{"formula": "K₂PtBr₄", "sg": "P4/mmm", "case": "(001) in-plane biaxial strain of -2%", "xc": "LAK", "remark": "doubtful", "hole effective mass (harmonic mean over directions) [m_0]": 3.306}
{"formula": "ZnSiN2", "sg": "P3m1", "xc": "DFT (LDA)", "hole effective mass (harmonic mean over directions) [m_0]": 0.684}
{"formula": "ordered AlP₀.₅Sb₀.₅", "sg": "P4̄m2", "case": "pressure: 1 GPa", "xc": "SCAN", "hole effective mass (harmonic mean over directions) [m_0]": 0.256}
{"formula": "LiCuGa₂Te₄", "sg": "I4̄", "xc": "DFT-PBEsol", "hole effective mass (harmonic mean over directions) [m_0]": 0.226, "Voigt–Reuss–Hill shear modulus [GPa]": 18.51, "Young's modulus (Voigt–Reuss–Hill average) [GPa]": 48.38, "highest Γ-point phonon frequency of the simulation cell [cm^-1]": 359.5, "alloy formation enthalpy from the I4̄2d parent compounds LiGaTe₂ and CuGaTe₂ [meV per atom]": 8.306, "Hill-averaged Poisson ratio": 0.307}
{"formula": "cristobalite-type BAsO₄", "sg": "I4̄", "xc": "DFT (LDA)", "remark": "doubtful", "hole effective mass (harmonic mean over directions) [m_0]": 2.109}
{"formula": "rock-salt NaBr", "sg": "Fm3̄m", "case": "(110) in-plane biaxial strain of -1%", "xc": "SCAN", "hole effective mass (harmonic mean over directions) [m_0]": 1.099, "strain energy [meV per atom]": 0.816, "direction-averaged in-plane stress σ_ip (positive for tension) [GPa]": -0.470}
{"formula": "wurtzite BP", "xc": "PBE+D3(BJ)", "hole effective mass (harmonic mean over directions) [m_0]": 0.367}
{"formula": "rock-salt BaS", "sg": "Fm3̄m", "xc": "DFT-PBEsol", "hole effective mass (harmonic mean over directions) [m_0]": 0.545, "Voigt–Reuss–Hill shear modulus [GPa]": 26.07, "Young's modulus (Voigt–Reuss–Hill average) [GPa]": 65.94, "single-crystal elastic constant C11 [GPa]": 104.8, "single-crystal elastic constant C12 [GPa]": 17.61}